Simulation summary

monoclinic scandium niobium germanide Sc15NbGe32 (Cm) was studied in r²SCAN, where its ρ_calc equals 5.87 g/cm3, its E_compound − E_competing phases equals 24 meV per atom, its cohesive energy (E_coh) equals 4.54 eV atom⁻¹ and its electronic density of states at the Fermi level N(E_F) equals 0.34 per eV per atom.